Calculated properties

Formula, Functional, Remark, Result
single Ag atom adsorbed on Rh(111) at a biaxial strain of −1.5%, r2SCAN+rVV10, not checked against measurements; the slab's magnetism may be an artefact, hopping diffusion barrier E_hop along the lowest-barrier direction 0.080 eV
"Co/Ru(0001) (single Co adatom, 0.25 ML O)", DFT (PBEsol), not checked against measurements; functionals disagree on its spin; the added element's arrangement is assumed, hopping diffusion barrier E_hop along the lowest-barrier direction 0.389 eV
single W atom adsorbed on a pseudomorphic Ta bilayer on Mo(110), RPBE, not checked against measurements; the added element's arrangement is assumed, hopping diffusion barrier E_hop along the lowest-barrier direction 0.629 eV
Ag adatom on Al(100), RPBE, the same calculation in r2SCAN+rVV10 missed its lab check on barriers, hopping diffusion barrier E_hop along the lowest-barrier direction 0.490 eV; exchange diffusion barrier with a surface atom 0.477 eV
a single B adatom on Zn(0001), RPBE, "the same calculation in r2SCAN+rVV10 missed its lab check on barriers; the adatom is metastable, as it's lower once it enters or rearranges the surface; the adatom is partly embedded, or the surface buckles under it", hopping diffusion barrier E_hop along the lowest-barrier direction 0.396 eV
single Co adatom on Si(100)-(2×1):H (1 H per Si dimer atom), r2SCAN+rVV10, "this method missed its lab check on barriers; it lies within the top layers, so is no ordinary adatom; the saddle lies beneath the surface", hopping diffusion barrier E_hop along the lowest-barrier direction 0.858 eV
Cl adatom on single-layer 1T-PtSe2, r2SCAN+rVV10, this method missed its lab check on barriers; may depend on the cell and k-mesh, hopping diffusion barrier E_hop along the lowest-barrier direction 0.287 eV
isolated hydrogen adatom supported on monolayer hexagonal BN, DFT (PBEsol), the same calculation in r2SCAN+rVV10 missed its lab check on barriers, hopping diffusion barrier E_hop along the lowest-barrier direction 0.133 eV
Ta adatom on Pd(111), r2SCAN+rVV10, this method missed its lab check on barriers; the slab's magnetism may be an artefact, hopping diffusion barrier E_hop along the lowest-barrier direction 0.074 eV
single germanium adatom on a bare InP(110) surface, rev-vdW-DF2, the same calculation in r2SCAN+rVV10 missed its lab check on barriers; a lower route may have been missed, "hopping diffusion barrier E_hop along the lowest-barrier direction 0.374 eV; activation energy for surface diffusion by hopping, second-lowest-barrier direction 0.677 eV"
a single Ag adatom on bare NiAl(110), rev-vdW-DF2, the same calculation in r2SCAN+rVV10 missed its lab check on barriers, "hopping diffusion barrier E_hop along the lowest-barrier direction 0.274 eV; activation energy for surface diffusion by hopping, second-lowest-barrier direction 0.276 eV"
isolated aluminum adatom on the (111) surface of gold subjected to 3% tensile biaxial strain, r2SCAN+rVV10, "not checked against measurements; the adatom is metastable, as it's lower once it enters or rearranges the surface", hopping diffusion barrier E_hop along the lowest-barrier direction 0.139 eV; exchange diffusion barrier with a surface atom 0.077 eV
a single Ta adatom on Ir(110), r2SCAN+rVV10, this method missed its lab check on barriers; the program warned about an electronic state; the slab's magnetism may be an artefact, "hopping diffusion barrier E_hop along the lowest-barrier direction 0.887 eV; activation energy for surface diffusion by hopping, second-lowest-barrier direction 2.204 eV; exchange diffusion barrier with a surface atom 0.862 eV"
single Ru atom adsorbed on a pseudomorphic Zn bilayer on Cu(100), RPBE, "not checked against measurements; the search for paths was incomplete; a lower site may have been missed; the adatom is metastable, as it's lower once it enters or rearranges the surface; it may sink or react before it hops; the adatom is partly embedded, or the surface buckles under it; probably depends on the cell's size; the added element's arrangement is assumed", hopping diffusion barrier E_hop along the lowest-barrier direction 0.505 eV
single iron adatom on a bare TiC(100) surface, rev-vdW-DF2, the same calculation in r2SCAN+rVV10 missed its lab check on barriers, hopping diffusion barrier E_hop along the lowest-barrier direction 0.284 eV
individual palladium atom adsorbed on TiN(111) with a full oxygen adlayer continuing the nitrogen sublattice, r2SCAN+rVV10, this method missed its lab check on barriers; an idealized termination, hopping diffusion barrier E_hop along the lowest-barrier direction 0.125 eV
single antimony adatom on a bare GaN(10-10) surface, rev-vdW-DF2, the same calculation in r2SCAN+rVV10 missed its lab check on barriers, "hopping diffusion barrier E_hop along the lowest-barrier direction 0.799 eV; activation energy for surface diffusion by hopping, second-lowest-barrier direction 1.586 eV"
"isolated Zn adatom on fully H-terminated diamond(111), one H per top C atom", HSE06//r2SCAN+rVV10, the same calculation in r2SCAN+rVV10 missed its lab check on barriers; a barrier under about 0.01 eV isn't resolved, hopping diffusion barrier E_hop along the lowest-barrier direction 0.002 eV
single zirconium adatom on a bare ZrN(100) surface, RPBE, the same calculation in r2SCAN+rVV10 missed its lab check on barriers; the program warned about an electronic state, hopping diffusion barrier E_hop along the lowest-barrier direction 0.864 eV
a single V adatom on W(100), DFT (PBEsol), the same calculation in r2SCAN+rVV10 missed its lab check on barriers, "hopping diffusion barrier E_hop along the lowest-barrier direction 1.342 eV; activation energy for surface diffusion by hopping, second-lowest-barrier direction 2.001 eV; exchange diffusion barrier with a surface atom 2.035 eV"
Al adatom on single-layer 1T-SnS2, DFT (PBEsol), the same calculation in r2SCAN+rVV10 missed its lab check on barriers, hopping diffusion barrier E_hop along the lowest-barrier direction 1.245 eV
Cr adatom on Ni(100), r2SCAN+rVV10, this method missed its lab check on barriers, hopping diffusion barrier E_hop along the lowest-barrier direction 0.403 eV
single Pt atom adsorbed on monolayer MoSe2, rev-vdW-DF2, the same calculation in r2SCAN+rVV10 missed its lab check on barriers, hopping diffusion barrier E_hop along the lowest-barrier direction 0.574 eV
isolated gold adatom on the (110) surface of tantalum subjected to 1.5% tensile biaxial strain, RPBE, not checked against measurements, hopping diffusion barrier E_hop along the lowest-barrier direction 0.335 eV